- Cs5KH4F2 (C2/m): HSE06 hybrid DFT calculated band gap E_g 3.9 eV